- SiCl4 adsorbed on the Si-terminated NbSi2(10-12) surface pre-covered by 9.1 Cl nm⁻², 1.53 nm² surface supercell: rev-vdW-DF2 (remark: the surface itself rearranges; the layer rearranges into a lower form than its reference; the layer has a lower arrangement that the search missed; the search may have missed a lower arrangement of the layer; may include a further rebuilding of the surface) longest chlorine-silicon bond length in the adsorbate 2.04 angstrom